Computed values

formula & space group & case & theory & remark & result \\
\hline
indium gallium zinc oxide (ZnInGaO$_{4}$) & R3m, No. 160 & Hf incorporated on the Zn sublattice, modeled as ordered, q = +2 defects at 1E20/cm³, no phonon scattering by electrons or holes & HSE06 (partly with r2SCAN force constants) + T-matrix and Boltzmann transport & the same calculation in r2SCAN missed its lab check on dopants that give free carriers; the defect's scattering is probably a little low; the real, disordered material conducts heat much less well & average phonon-defect scattering rate at 0.5 THz due to force-constant changes only 0.011 ns⁻¹; average phonon-defect scattering rate at 1 THz due to force-constant changes only 0.15 ns⁻¹; average phonon-defect scattering rate at 1.5 THz due to force-constant changes only 0.95 ns⁻¹; average phonon-defect scattering rate at 2 THz due to force-constant changes only 5.9 ns⁻¹; average phonon-defect scattering rate at 3 THz due to force-constant changes only 42 ns⁻¹; average phonon-defect scattering rate at 4 THz due to force-constant changes only 30 ns⁻¹ \\
adsorbate-free Co(0001) & - & etch step NF3(g) → 2 F (each on 3 Co) + NF (on 3 Co) (NF3 breaking its N-F bond), 0.84 nm^2 surface supercell & rev-vdW-DF2//r2SCAN+rVV10 & not checked against measurements & reactant adsorption energy before reaction (negative means binding) -0.28 eV; reaction energy from the separated reactants to the product -5.63 eV \\
AlH3(N(CH3)3) adsorbed on Al-terminated θ-CuAl2(001) & - & - & detailed balance with unit sticking on r2SCAN+rVV10//rev-vdW-DF2 & the same calculation in rev-vdW-DF2 missed its lab check on binding energies & base-10 logarithm of the desorption rate constant in s⁻¹ at 200 °C -2.8; base-10 logarithm of the desorption rate constant in s⁻¹ at 300 °C 0.8; base-10 logarithm of the desorption rate constant in s⁻¹ at 400 °C 3.3 \\
fluorinated monoclinic HfO2(-111), with 18.3 F per nm² & - & reaction Hf* + F* + Al(CH3)3(g) → Hf(CH3)* + AlF(CH3)2(g) at a top Hf atom (originally bonded to already come out onto the surface, 6.3 Å from its site, and has 6 F), in a rebuilt form of the surface, 1.31 nm² cell & rev-vdW-DF2//r2SCAN+rVV10 & not checked against measurements; the surface has many rebuilt forms, and lower ones may exist; the surface is metastable, as it has a lower form & reaction energy of the ligand uptake step 0.22 eV \\
native oxide of molybdenum, modeled as amorphous MoO$_{3}$ with 4.1 OH per nm² & - & reaction O-H* + MoOCl4 → O-MoCl4(OH)*, simulation cell cross-section 1.46 nm² & optB88-vdW//r2SCAN+rVV10 & r2SCAN+rVV10 missed its lab check on barriers; from a constrained structure, not a true saddle; one patch of a glass that a learned potential made & ΔE‡ (from the adsorbed state) 1.18 eV; energy of the transition state with respect to the separated reactants 0.20 eV \\
CH$_{3}$OH(a) → CH$_{2}$OH(a) + H(a) on the Si-terminated (112) face of the tetragonal polymorph of WSi$_{2}$ & - & - & r2SCAN+rVV10//rev-vdW-DF2 & not checked against measurements & ΔE$_{rxn}$ (species adsorbed separately) -0.48 eV \\
α-cristobalite SiO2(101) with 4.9 single silanols per nm² & - & reaction O-SiMe3* + ZrCp(NMe2)3 → O-Zr(C5H5)(NMe2)2* + SiMe3(NMe2) (inhibitor's displacement; following O-H* + SiMe3(NMe2) → O-SiMe3* + HNMe2; the grafted Si is bonded to one O of the surface), 1.63 nm² cell & rev-vdW-DF2//r2SCAN+rVV10 & not checked against measurements; a lower path may exist & transition-state energy relative to the adsorbed state 2.27 eV; E$_{TS}$ − E(separated reactants) 1.24 eV; reverse reaction barrier relative to the adsorbed product state 0.79 eV \\
the reaction CH2CC* + O* → CHCC* + OH* on Ru(10-15) & - & - & harmonic transition-state theory on optB88-vdW//rev-vdW-DF2 & the same calculation in rev-vdW-DF2 missed its lab check on barriers; a much lower path may exist & log10 k$_{fwd}$ (s⁻¹ per site, unit coverages) at 200 °C -5.6; log10 k$_{fwd}$ (s⁻¹ per site, unit coverages) at 300 °C -2.3; log10 k$_{fwd}$ (s⁻¹ per site, unit coverages) at 400 °C 0.1; log10(k$_{rev}$/s⁻¹) at 300 °C, per site at unit coverages 1.8 \\
gaseous Ga(CF3)3 & - & name: tris(trifluoromethyl)gallium & ωB97M-V without VV10//ωB97X-D3(BJ) & not checked against measurements & mean static electronic polarizability volume α′ 10.8 Å^3 \\
Hhfac adsorbed on Cu(111) & - & Hhfac: hexafluoroacetylacetone (enol) & rev-vdW-DF2 & - & longest O-C bond length in the adsorbate 1.31 angstrom; length of the longest C-C bond within the adsorbed species 1.55 angstrom; longest C-F bond length in the adsorbate 1.36 angstrom \\
osmium (Os) & P6$_{3}$/mmc, No. 194 & free-standing wire, 1.65 nm across and running along [10-10],, 72 atoms per period & DFT (r2SCAN) & not checked against measurements & energy per atom relative to the bulk crystal at 0 K 0.849 eV atom⁻¹; effective surface energy γ$_{eff}$ at 0 K (excess energy per nominal area) 3.99 J/m2 \\
amorphous oxide with a metal composition of In:Ga:Zn = 2:2:1 & - & In atom (bonded to 6 O at 2.05 to 2.55 Å), sample 3, generated by quenching, no defect introduced & HSE06 on r2SCAN geometries & such values missed their lab check, which had only other elements; a learned potential made the glass & ¹¹⁵In quadrupolar coupling constant C_Q -265 MHz \\
half-monolayer (2×1) phase of O in triply coordinated sites on Mo(110) & - & surface Mo atom (bonded to 2 O and 10 Mo, and to O of the adsorbate; 1.1 Å below the adsorbate-free surface's top heavy atom) beside intact adsorbed AlMe2(OiPr), adsorbate coverage of 0.89 per nm² & r2SCAN ΔSCF on r2SCAN+rVV10 geometries & its lab check passed, but had no case like this; at best metastable, as a reacted form is lower & Mo 3d5/2 binding energy (referenced to the Fermi level, calibrated to one measured line) 228.38 eV; Mo 3d5/2 relative binding energy (substrate line set to zero) 0.48 eV; initial-state component of the Mo 3d5/2 binding energy shift with respect to the substrate line 0.57 eV; final-state relaxation term in BE(Mo 3d5/2) − BE(substrate Mo 3d5/2) -0.09 eV \\
Ba-substituted perovskite SrTiO$_{3}$ (6 Ba on Sr sites per 8 formula units) & - & stress-free SQS, one configuration, sp. gr. Cm, pseudocubic c ≥ b ≥ a & PBEsol on r2SCAN+rVV10 geometries & this method missed its lab check & ε$_{∞}$,aa 6.08; ε$_{∞}$ (E ∥ b) 6.01; optical permittivity ε$_{∞}$ along c 6.01 \\
germanium (Ge) & Fd-3m, No. 227 & [100] tensile deformation with full transverse and shear relaxation & RPBE & - & Cauchy stress at 1% tensile strain 0.85 GPa; Cauchy stress at 2.5% tensile strain 2.06 GPa; Cauchy stress at 5% tensile strain 4.07 GPa; Cauchy stress at 7.5% tensile strain 6.03 GPa; Cauchy stress at 10% tensile strain 7.77 GPa; Cauchy stress at 12.5% tensile strain 9.25 GPa \\
Si-terminated MnP-type RhSi(011) with I substituted for one Rh atom 0.5 Å below the surface & - & lattice parameters b < a < c, I moves off the lattice site on relaxation & rev-vdW-DF2 & - & Δz of I from the topmost clean-surface atoms (positive outward) 1.53 angstrom; off-site displacement of I 2.39 angstrom; shortest d(I–Rh) 2.76 angstrom; shortest d(I–Si) 2.85 angstrom; I Bader charge -0.25 e; largest shift in a host atom's position 0.29 angstrom \\
electron-induced loss of a singly charged bromine cation from gas-phase ZnClBr leaving neutral ZnCl and 2 free electrons & - & - & r2SCAN-D4//ωB97X-D3(BJ) & not checked against measurements & 0 K thermochemical limit for the reaction 15.67 eV \\
gaseous InBr3(NH2Me) & - & - & PBE0-D3(BJ) & - & In-Br bond length (central atom to ligand) 2.474 angstrom; In-N bond length (central atom to ligand) 2.282 angstrom; IAO atomic charge at the In centre 0.78 e; q$_{Bader}$(In), central atom 1.49 e \\
stepped silicon (001)-(2×1) surface, nonrebonded SB edge structure, all other surface sites capped by H & - & reaction AsH3(g) → AsH2* + H* (dissociative adsorption) at two neighbouring atoms of a step's edge (bare Si and bare Si), periodic surface cell, 4.73 nm² & transition-state theory on r2SCAN+rVV10 & this method missed its lab check on barriers; a spin crossing wasn't calculated & log10 of the reaction rate per free site in s⁻¹ from the gas at 1 Torr and 800 °C 4.4; log10 of the reaction rate per free site in s⁻¹ from the gas at 1 Torr and 1000 °C 4.1; log10(k/s⁻¹) from the adsorbed state at 800 °C 12.4; log10(k/s⁻¹) from the adsorbed state at 1000 °C 12.5 \\
Se(SH) + Cl⁻ channel of DEA to gaseous SeCl(SH) & - & - & CCSD(T)//ωB97X-D3(BJ) & not checked against measurements & 0 K thermochemical limit for the reaction -1.17 eV \\
gaseous PtI⁻ & - & anion of: platinum monoiodide & ωB97M-V//ωB97X-D3(BJ) & - & spin multiplicity of the lowest electronic state 1 \\
the Si vacancy on Si-terminated C40 NbSi2(10-11) & - & ideal cut & DFT (PBEsol) & not checked against measurements; its lowest form is 2 × Si vacancy plus Si adatom; may depend on the cell's size; may not be converged with the cell's size; uses lower magnetic states in which it wasn't relaxed; another, rearranged cut of this plane is lower; this ideal face wouldn't be stable in equilibrium & E$_{form}$^eff (T = 300 °C, vs. bulk crystal at exact stoichiometry) -0.78 eV \\
anatase TiO$_{2}$ supercell of 16 formula units with 2 Ti replaced by Ga and 1 O vacancy & - & most stable of the configurations tested, unstressed P2/m structure, axes as in ideal anatase with a ≤ b & r2SCAN+rVV10 & not checked against measurements; its symmetry isn't settled & lattice parameter a 3.734 angstrom; unit-cell edge length b 3.809 angstrom; c lattice parameter 9.708 angstrom; volume per formula unit 34.52 Å^3; maximum deviation of the cell angles from 90° 0.5 ° \\
amorphous Al$_{2}$O$_{3}$ with 7.2×10¹⁴ OH/cm² & - & WF6 adsorbed on a full inhibitor layer of acetic acid (bound by AcOH + OH* → C2H3O2* + H2O; 5.4 per nm²), less one molecule per cell,, 1.11 nm² supercell, gas pressure 10 Pa & transition-state theory on optB88-vdW//r2SCAN+rVV10 & not checked against measurements; one patch of a glass that a learned potential made; the reference layer relaxed to a lower form; the slab has a lower form; with estimated vibrations & log10 θ$_{eq}$ of the intact molecule at 400 °C, neglecting reactions -7.5 \\
gas-phase reaction B(OtBu)3 + NH3 → B(NH2)(OtBu)2 + tBuOH & - & - & PBE0-D3(BJ) & - & imaginary frequency of the transition state (absolute value) 1239 1/cm; R$_{TS}$(N-H) for bond breaking 1.343 angstrom; R$_{TS}$(B-O) for bond breaking 1.633 angstrom; TS O-H bond distance (bond being made) 1.162 angstrom; TS B-N bond distance (bond being made) 1.598 angstrom \\
electron-induced heterolysis Mo(PF$_{3}$)$_{3}$ → Mo(PF$_{3}$)$_{2}$⁺ + PF$_{3}$⁻ in the gas phase & - & - & B2GP-PLYP-D3(BJ)//ωB97X-D3(BJ) & not checked against measurements; a ground state's spin is unsure & 0 K thermochemical limit for the reaction 10.22 eV \\
Pca2_1 Hf$_{0.5}$Zr$_{0.5}$O$_{2}$ (100) slab in vacuum (6 cation layers) & - & polar axis c, Hf and Zr in alternate planes, 1×2 cell, bare, doped with 1 Si for Hf per 51 Å² cell, dopants in the middle layers & LDA on r2SCAN+rVV10 geometries & not checked against measurements; includes the doped film's leaving its phase & energy of solution of silicon from α-cristobalite, releasing monoclinic HfO$_{2}$ 0.142 eV per Si \\
gas-phase dissociative electron attachment e⁻ + Mo(MeCp) → Mo⁻ + MeCp & - & - & ωB97M-V//ωB97X-D3(BJ) & not checked against measurements & 0 K thermochemical limit for the reaction 1.62 eV \\
reaction Sc(MeCp)* → Sc* + (MeCp)* on Al/Sc-terminated Al3Sc(111) & - & - & harmonic transition-state theory on rev-vdW-DF2 & this method missed its lab check on barriers; a much lower path may exist; DFT didn't follow the whole path & log10 k$_{fwd}$ (s⁻¹) at 200 °C -8.7; log10 k$_{fwd}$ (s⁻¹) at 300 °C -5.0; log10 k$_{fwd}$ (s⁻¹) at 400 °C -2.3; log10(k$_{rev}$/s⁻¹) at 300 °C, per site at unit coverages 6.6 \\
HBr/wz-ZnO(10-10) adsorption system (4.5 molecules nm⁻², initially bare surface) & - & removal of one surface atom as ZnBr2(g), 1.34 nm^2 surface supercell & HSE06//r2SCAN+rVV10 & not checked against measurements; an upper bound & ΔE$_{rem}$ (minimum over sites found, any ligands supplied by the surface) 2.63 eV \\
ScAu$_{4}$ intermetallic & I4/m, No. 87 & r2SCAN-relaxed structure & DFT (PBEsol) & - & average Fermi velocity 7.29 ×10⁵ m/s \\
hydroxylated bixbyite In$_{2}$O$_{3}$(111) (3.4 bridging OH nm⁻²) & - & reaction O-H* + HfCl4 → O-HfCl3* + HCl (first ligand exchange), periodic surface cell, 1.78 nm² & r2SCAN+rVV10 & the saddle may be that of another motion & change in activation energy on including ZPE, with the adsorbed state as the initial state -0.11 eV; ZPE correction to the transition state energy, referenced to the separated reactants -0.07 eV \\